We ran DFT (r2SCAN) on BiBrCaO₂ (space group I4mm) and found that its formation energy per atom is -2.11 eV atom⁻¹.

We ran DFT (r2SCAN) on ZnGa2As3H3Se (space group Cmc21) and found that its formation energy per atom is -0.27 eV atom⁻¹.

We ran DFT (r2SCAN) on B₄Co₄Y (space group P4₂/nmc) and found that its formation energy per atom is -0.42 eV atom⁻¹.

We ran r2SCAN+rVV10 on BaCS₃ (space group R3m) and found that its formation energy per atom is -0.90 eV atom⁻¹.